First-principles data

Sc2GeO5 (C2/c) by DD-r2SCANH with spin-orbit coupling -> calculated Eg 7.3 eV
Al2 Hf1 O5 (Cmcm, no. 63) by r2SCAN meta-GGA -> incompressibility 178 GPa
Cd1 Te3 Zn2 (Cc, no. 9) by a fit to the RPA's screening (on r2SCAN's bands) -> reciprocal screening length 1.16 Å⁻¹
Pd1 Sb2 U1 (P4/nmm, no. 129) by r2SCAN+rVV10 -> elongation of the equilibrium crystal habit 1, flatness of the equilibrium crystal shape 1.07, Wulff-shape surface energy Σγ_hkl A_hkl/ΣA_hkl 1.14 J m⁻², formation energy of a 5 nm nanoparticle -0.418 eV per atom, sphericity (Wulff construction) 0.96, area fraction of {001} facets in the Wulff shape 8.3 %
As2 Ga4 Sn1 Te1 (I-42m, no. 121), (102) face by r2SCAN+rVV10 -> surface energy 0.7 J m⁻²
TiMnFe4 (F-43m) by r2SCAN meta-GGA -> volume per atom 13 Å3/atom
Ca2 O3 Rb2 (P2_1/c, no. 14) by HSE06 hybrid DFT -> enthalpy of formation -2.0 eV per atom
MgCd3Se4 (Pmn21), (230) surface by r2SCAN+rVV10 -> surface energy 0.5 J m⁻²